First-principles data

1. K2CaP2O6 (C2/m): r2SCAN meta-GGA valence-band separation Ev1 − Ev2 0.58 eV
2. orthorhombic UNa2O4 (#56): r2SCAN meta-GGA valence-band separation Ev1 − Ev2 0.00 eV
3. tetragonal In2Se2S (#109): r2SCAN+rVV10 valence-band separation Ev1 − Ev2 0.00 eV
4. monoclinic SrO2 (#15): r2SCAN meta-GGA valence-band separation Ev1 − Ev2 0.02 eV
5. Sm2O3 (P-3m1): r2SCAN meta-GGA valence-band separation Ev1 − Ev2 0.27 eV
6. half-Heusler SnAuSc: r2SCAN meta-GGA valence-band separation Ev1 − Ev2 0.00 eV
7. trigonal In3FrBr8 (#164): r2SCAN+rVV10 valence-band separation Ev1 − Ev2 0.76 eV
8. Na2PrHoSe4 (P2/m): r2SCAN+rVV10 valence-band separation Ev1 − Ev2 0.00 eV
9. hexagonal C6H9N3S3 (#176): r2SCAN+rVV10 valence-band separation Ev1 − Ev2 0.00 eV
10. monoclinic Dy2TbNa3O6 (#12): r2SCAN meta-GGA valence-band separation Ev1 − Ev2 0.00 eV
11. tetragonal In2TlKCl8 (#82): r2SCAN+rVV10 valence-band separation Ev1 − Ev2 0.49 eV
12. triclinic C20H14ClNO4 (#2): r2SCAN+rVV10 valence-band separation Ev1 − Ev2 0.16 eV
13. C6Br2F4 (P21/c): r2SCAN+rVV10 valence-band separation Ev1 − Ev2 0.00 eV
14. monoclinic BiRb2HBr6 (#8): r2SCAN+rVV10 valence-band separation Ev1 − Ev2 0.48 eV
15. orthorhombic UMgB2O7 (#57): r2SCAN meta-GGA valence-band separation Ev1 − Ev2 0.03 eV
16. monoclinic BaLi2GeSeS3 (#8): r2SCAN meta-GGA valence-band separation Ev1 − Ev2 0.34 eV
17. tetragonal Sn2Fr3Br7 (#139): r2SCAN+rVV10 valence-band separation Ev1 − Ev2 0.42 eV
18. orthorhombic CsI2Br (#62): r2SCAN+rVV10 valence-band separation Ev1 − Ev2 0.00 eV
19. triclinic C10H19NO6 (#1): r2SCAN+rVV10 valence-band separation Ev1 − Ev2 0.13 eV
20. TiTa3O6 (R-3): r2SCAN+U valence-band separation Ev1 − Ev2 0.38 eV
21. monoclinic C5H5N3O4 (#14): r2SCAN+rVV10 valence-band separation Ev1 − Ev2 0.00 eV
22. trigonal Rh2Ra3H12 (#164): r2SCAN meta-GGA valence-band separation Ev1 − Ev2 0.00 eV
23. orthorhombic BaCs2Cl4 (#55): r2SCAN+rVV10 valence-band separation Ev1 − Ev2 0.00 eV
24. monoclinic Cs6IBr5 (#12): r2SCAN+rVV10 valence-band separation Ev1 − Ev2 0.00 eV
25. orthorhombic ScBeRbS3 (#63): r2SCAN meta-GGA valence-band separation Ev1 − Ev2 0.12 eV
26. monoclinic C12H12N2O2S2 (#14): r2SCAN+rVV10 valence-band separation Ev1 − Ev2 0.00 eV
27. KHg2AlS4 (I222): r2SCAN+rVV10 valence-band separation Ev1 − Ev2 0.16 eV
28. orthorhombic YMgO4B (#62): r2SCAN meta-GGA valence-band separation Ev1 − Ev2 0.09 eV
29. monoclinic NbTl2RbBr8 (#10): r2SCAN+rVV10 valence-band separation Ev1 − Ev2 0.52 eV
30. triclinic C9H18Cl2N6OS (#2): r2SCAN+rVV10 valence-band separation Ev1 − Ev2 0.05 eV
31. orthorhombic TaSbO4 (#52): r2SCAN meta-GGA valence-band separation Ev1 − Ev2 0.00 eV
32. orthorhombic La2Si4CN6 (#62): r2SCAN meta-GGA valence-band separation Ev1 − Ev2 0.02 eV